Task: estimate the DFT-LDA result for tetragonal NiPd4 (#139) (+2% strain applied along the [110] axis).
Answer: DOS within ~0.2 eV of EF 1.827 states/eV per atom, spin polarisation near the Fermi level -32.06 % and maximum spin magnetic moment on a single atom 0.795 Bohr magnetons

Task: estimate the HSE06 hybrid DFT result for hexagonal MoN (#189).
Answer: DOS within ~0.2 eV of EF 0.607 states/eV per atom

Task: estimate the HISS result for tetragonal LiRh2Si2 (#127).
Answer: DOS within ~0.2 eV of EF 0.159 states/eV per atom

Task: estimate the HSE06 hybrid DFT result for cubic RhW2 (#227) (with the lattice vectors of Cr2Rh).
Answer: DOS within ~0.2 eV of EF 0.423 states/eV per atom

Task: estimate the mBEEF result for cubic RuMoNb2 (#225).
Answer: DOS within ~0.2 eV of EF 0.476 states/eV per atom and mean magnitude of the group velocity on the Fermi surface 4.055 10⁵ m/s

Q: What does rVV10 give for rhombohedral Si3Te4 (#166) (with the lattice vectors of Ge3Te4) (remark: doubtful)?
A: The DOS within ~0.2 eV of EF is 0.628 states/eV per atom.

Q: What does MGGAC give for Co2Ni3Ag (P4/mmm) (-0.75% biaxial strain in the (001) plane)?
A: The DOS within ~0.2 eV of EF is 0.849 states/eV per atom, the spin polarisation near the Fermi level is -68.38 % and the maximum spin magnetic moment on a single atom is 2.023 Bohr magnetons.

Task: estimate the r2SCAN meta-GGA result for orthorhombic CuRuMo4W2 (#47).
Answer: DOS within ~0.2 eV of EF 1.052 states/eV per atom

Task: estimate the PBEsol+SOC result for cubic ZnRuBa2O6 (#225) (+1% strain applied along the [111] axis) (remark: not the ground state).
Answer: DOS within ~0.2 eV of EF 0.524 states/eV per atom, maximum spin magnetic moment on a single atom 1.182 Bohr magnetons and largest orbital moment magnitude on any atom 0.060 Bohr magnetons

Q: What does DFT-LDA give for tetragonal AlGa2AgY (#119)?
A: The DOS within ~0.2 eV of EF is 0.201 states/eV per atom.

Task: estimate the HSE12s result for Ga2Al2N3P (P3m1) (+1.6% biaxial strain in the (0001) plane).
Answer: DOS within ~0.2 eV of EF 0.016 states/eV per atom, total energy per atom referenced to zero strain 6.829 meV/atom and average in-plane stress (tensile positive) 5.273 GPa

Q: What does HSE03 give for orthorhombic CuBa2O3 (#71)?
A: The DOS within ~0.2 eV of EF is 0.096 states/eV per atom.